In the lab, Ag (Fm-3m) shows a mean surface energy of 1.14 J/m². PET-MAD-S 1.6 (machine-learned potential) gives the (10-11) surface of Ag (R-3m) (12.3 Å film) a surface energy σ of 0.96 J m⁻².
Measurements on SiO2 (amorphous) find an ionisation energy of 9.4 eV. LAK gives a (0001)-oriented surface of low quartz (silicon(IV) oxide) (10.9 Å film) an ionization potential of 8.72 eV.
DFT-PBEsol gives a (11-20)-oriented surface of rhombohedral CdZnO2 (R3m, rhombohedral) (5.1 Å film) an ionization potential of 5.73 eV.
PBEsol+SOC gives ω-tungsten diboride a density of states N(E) averaged over approximately E_F ± 0.4 eV of 0.276 states/eV per atom.
WC predicts that a (010)-oriented surface of α-PbO2-type germanium(IV) oxide (5.4 Å film) has an electron affinity (EA) of 6.12 eV.
PBE+D3(BJ) gives the (11-20) surface of LiInTe2 (P3m1) (9.0 Å film) an ionization potential of 5.52 eV.
DFT (LDA) gives a (001)-oriented surface of K2NiF4-type dipotassium manganese tetrafluoride (13.1 Å film) a magnetic moment per atom of 0.71 μB/atom.
Experiment gives the (110) surface of InAs (F-43m) an electron affinity of 4.9 eV (single crystal, (110) face, photoelectric threshold minus gap). DFT-PBEsol gives a (110)-oriented surface of zinc blende indium monoarsenide (F-43m, cubic) (12.9 Å film) an electron affinity (EA) of 4.32 eV.
DFT-PBE predicts that the neutral point defect Li_i in triclinic MnZnAl4Te8 (P1, triclinic) (28-atom cell) has a total magnetic moment per cell of 9 μB and a maximum local spin moment of 3.802 μB.
DFT-PBEsol predicts that orthorhombic LiAgPdH2 (Cmcm, orthorhombic) has a density of states N(E) averaged over approximately E_F ± 0.4 eV of 0.127 states/eV per atom.
rev-vdW-DF2 predicts that a film, in (100) orientation, of NbWGe2Si2 (about 12 Å thick (on the ordered crystal's own axes), with V for the outermost Ge) has a density of states N(E) averaged over approximately E_F ± 0.2 eV of 0.657 states/eV per atom.
DFT-r2SCAN gives a film, in (11-20) orientation, of potassium yttrium tetrafluoride (about 8 Å thick (on the ordered crystal's own axes)) an ionization potential of 7.99 eV.
DFT-PBEsol predicts that a neutral Hf vacancy in HfZrTiN3 (P3m1) (24-atom cell, from the pure elements) has a formation energy of 3.40 eV.
DFT-PBE predicts that tetragonal MnFe6Co (P4/mmm, tetragonal) has a density of states N(E) averaged over approximately E_F ± 0.4 eV of 0.939 states/eV per atom, a spin polarization P close to the Fermi level of 24.09 % and a maximum local spin moment of 2.353 μB.
vdW-DF predicts that the point defect Co_Ni in rhombohedral NiFeSb (R3m, rhombohedral) (1 in 8) (remark: doubtful: it includes the strain energy of another functional's geometry) has a substitutional energy of 0.08 eV.
r²SCAN+D3(BJ) predicts that a 2D sheet of monoclinic Hf2ZrTiS8 (P2/m, monoclinic) (1 layer) has a cleavage energy E_cl of 0.35 J m⁻².
DFT-PBE gives rhombohedral manganese monoselenide (R-3m, rhombohedral) a maximum local spin moment of 4.177 μB.
Measurements on RuO2 (P42/mnm) find a work function of 5 eV (approximate, electrode). DFT-PBEsol gives a (001)-oriented surface of tetragonal ruthenia (P42/mnm, tetragonal) (6.2 Å film) a work function Φ of 4.47 eV.
DFT-r2SCAN predicts that a (100)-oriented surface of white tin (elemental tin) (14.8 Å film) has a density of states N(E) averaged over approximately E_F ± 0.2 eV of 0.484 states/eV per atom.
DFT-r2SCAN gives a (110) film of TaNi2 (about 11 Å thick, with Fe for the outermost Ni) a magnetic moment per atom of 0.49 μB/atom.
rev-vdW-DF2 predicts that a 2D sheet of monoclinic HfZrSn2S8 (Pm, monoclinic) (1 layer) has an ionization potential of 6.83 eV.
MACE-MPA-0 (machine-learned potential) predicts that monoclinic Ni3Sn2Sb2 (C2/m, monoclinic) has an incompressibility of 98 GPa.
PBE+D3(BJ) predicts that the point defect C_N (site 4 of 4) in monoclinic Si2GeN4 (P21/m, monoclinic) (1 in 16) has a total magnetic moment per cell of 1 μB and a maximum local spin moment of 0.764 μB.
r²SCAN+rVV10 gives orthorhombic WMoS4 (Pmmn, orthorhombic) (remark: doubtful) an electron band mass of 0.69 m_0.
vdW-DF2 gives a sheet of InBr (Cmcm) (2 layers) a cleavage energy E_cl of 0.23 J m⁻².
AM05 gives a neutral vanadium-on-hafnium antisite in orthorhombic HfVO4 (Pmn21, orthorhombic) (24-atom cell) a total magnetic moment per cell of 5 μB and a maximum local spin moment of 0.908 μB.
SevenNet-l3i5 (machine-learned potential) predicts that a (110)-oriented surface of Heusler LaCu2In (4.8 Å film) has a surface energy σ of 0.64 J m⁻².
DFT-PBE gives CdSnPBi (R3m) a lattice constant a of 4.482 angstrom, a lattice parameter c of 22.41 angstrom, a volumetric mass density of 6.018 g/cm3, an average distance from each atom to its closest neighbor of 2.650 angstrom and a shortest interatomic distance d_min of 2.524 angstrom.
WC gives a film, in (100) orientation, of HfWNi4 (about 8 Å thick ({001} on the underlying tetragonal axes), with Pt for the outermost Ni) a work function Φ of 5.17 eV.
r²SCAN+rVV10 gives a (11-20)-oriented surface of rhombohedral InAl4P3As2 (R3m, rhombohedral) (6.0 Å film) an ionization potential of 5.68 eV.
DFT (LDA) predicts that a (0001)-oriented surface of rhombohedral W4Re (R-3m, rhombohedral) (4.5 Å film) (remark: doubtful: it includes the strain energy of another functional's geometry) has a surface energy σ of 4.05 J m⁻².
rev-vdW-DF2 gives orthorhombic tungsten dioxydifluoride (Pmc21, orthorhombic) an atomic volume of 19.5 Å3/atom.